Formula; Space group; Case; Theory; Remark; Result
monoclinic SiO₂; C2, monoclinic; under biaxial strain of +1% in the (001) plane; PET-OMAD-S (machine-learned potential); -; "strain energy 1.169 meV per atom; mean in-plane stress σ∥ (positive = tensile) 1.106 GPa"
14H-SiC; -; under biaxial strain of +1% in the (101̄0) plane; DFT (PBE); -; "strain energy 3.382 meV per atom; mean in-plane stress σ∥ (positive = tensile) 5.160 GPa"
cubic perovskite CsPbF₃; -; uniaxial strain ε = +1% along [111]; DFT-LDA; -; "strain energy 0.239 meV per atom; stress along the uniaxial loading direction (positive for tension) 0.274 GPa"
permingeatite (Cu₃SbSe₄); -; under biaxial strain of +3% in the (001) plane; PET-OMAD-S (machine-learned potential); -; "strain energy 6.582 meV per atom; mean in-plane stress σ∥ (positive = tensile) 1.625 GPa"
Pt3NiGeSi3; Pm; +1% uniaxial strain along [001]; PET-OMat-S (machine-learned potential); -; "strain energy 0.761 meV per atom; stress along the uniaxial loading direction (positive for tension) 1.551 GPa"
orthorhombic NbMoO₅; Amm2, orthorhombic; under biaxial strain of -2.4% in the (001) plane; DFT (PBEsol); doubtful; strain energy 20.17 meV per atom
In3AlSb4; Cm; +2% biaxial strain in the (010) plane; r2SCAN meta-GGA; -; "strain energy 7.679 meV per atom; mean in-plane stress σ∥ (positive = tensile) 1.786 GPa"
orthorhombic Ta₂TiC₃; Immm, orthorhombic; under biaxial strain of -1% in the (010) plane; SevenNet-0 (machine-learned potential); -; "strain energy 4.342 meV per atom; mean in-plane stress σ∥ (positive = tensile) -6.545 GPa"
monoclinic NiAl; C2/m, monoclinic; under biaxial strain of +2% in the (010) plane; DFT-LDA; -; "strain energy 8.236 meV per atom; mean in-plane stress σ∥ (positive = tensile) 5.425 GPa"
triclinic InAl₂Sb₃; P1, triclinic; uniaxial strain ε = +1.5% along [001]; PET-OMAD-S (machine-learned potential); -; "strain energy 1.392 meV per atom; stress along the uniaxial loading direction (positive for tension) 0.977 GPa"
tetragonal Si₂GeSn; P4̄m2, tetragonal; under biaxial strain of -0.75% in the (001) plane; MACE-MPA-0 (machine-learned potential); -; "strain energy 0.799 meV per atom; mean in-plane stress σ∥ (positive = tensile) -0.699 GPa"
rhombohedral HfNb₄C₂N₃; R3m, rhombohedral; under biaxial strain of -1.6% in the (0001) plane; PET-OMat-S (machine-learned potential); -; "strain energy 6.575 meV per atom; mean in-plane stress σ∥ (positive = tensile) -5.716 GPa"